Crystal  Space group  System  Functional  Remark  Result
YAgZrS4  Imma, no. 74  Cl substitutional on S (next to 1 Ag, 2 Y and 1 Zr), 1 in 16  GGA-PBEsol  -  substitutional energy -0.45 eV
Cs2OsCl4Br2  I4/mmm, no. 139  neutral Cl-on-Br antisite, 36-atom cell  HSE  -  total spin magnetic moment of the cell 8 μB; largest local spin magnetic moment μ_spin 1.613 μB
SrPdSb  -  (11-20)-cut slab, about 9 Å thick (on the ordered crystal's own axes)  BLYP  -  near-Fermi-level density of states (DOS, window half-width ≈ 0.2 eV) 0.705 states/eV per atom
BiInSb2Se6  Cm, no. 8  two-dimensional (2D) nanosheet, 2 layers  MACE-MPA-0+D3(BJ) (machine-learned potential)  -  cleaving energy 0.34 J m⁻²
Sr2NiRu3Ge4  C222, no. 21  -  MACE-MPA-0 (machine-learned potential)  doubtful: the cell and its end members may not have kept one structure  alloy formation enthalpy from the I4/mmm parent compounds SrRu2Ge2 and SrNi2Ge2 1.289 meV atom⁻¹
W2Co  I4/mcm, no. 140  (101) surface, 7.4 Å film  GGA-PBEsol  doubtful: the cells may differ in a second way, such as a distortion that only some of them made, so their differences needn't come from the stated change  vacuum work function 4.85 eV
Fe5CoPt2  I4/mmm, no. 139  neutral Pt-on-Co antisite, 32-atom cell  GGA-PBEsol  -  near-Fermi-level density of states (DOS, window half-width ≈ 0.4 eV) 1.156 states/eV per atom; degree of spin polarisation around E_F -21.38 %; total spin magnetic moment of the cell 59.54 μB; largest local spin magnetic moment μ_spin 2.670 μB
VMn2Co  Fm-3m  (110) surface, 6.0 Å film  MS-PBEl  doubtful  vacuum work function 4.41 eV
NiGa4Al  I4/mcm, no. 140  In substitutional on Ga, 1 in 16  r²SCAN  doubtful  near-Fermi-level density of states (DOS, window half-width ≈ 0.4 eV) 0.202 states/eV per atom
In4SnTe5  I4/mmm, no. 139  (100) surface, 8.8 Å film  BEEF-vdW  -  vacuum work function 4.66 eV
NiAuSn6  R-3, no. 148  -  r²SCAN  -  lattice constant a 6.422 Å; c lattice constant 16.12 Å; crystal density 8.377 g cm⁻³; average nearest-neighbor distance 2.569 Å; minimum interatomic distance 2.532 Å
Ni2Ag2In5Bi  P3m1  -  GGA-PBEsol  -  B_0 73 GPa
RbSrCl2Br  P4/mbm, no. 127  (101) surface, 9.4 Å film  LAK  -  calculated direct gap E_g,dir 4.690 eV
Hf2GaN  R3m, no. 160  neutral Ga-on-Hf antisite (site 1 of 2), 28-atom cell  HSE03  -  near-Fermi-level density of states (DOS, window half-width ≈ 0.4 eV) 0.299 states/eV per atom
L12 TiIr3  Pm-3m  Mn substituting for Ir, 1 in 24  r²SCAN  -  near-Fermi-level density of states (DOS, window half-width ≈ 0.4 eV) 0.688 states/eV per atom; degree of spin polarisation around E_F -0.59 %; total spin magnetic moment of the cell 3.08 μB; largest local spin magnetic moment μ_spin 3.515 μB
Ti9Zn3CN2  P-3m1, no. 164  -  PET-MAD-S 1.6 (machine-learned potential)  -  formation enthalpy -0.82 eV atom⁻¹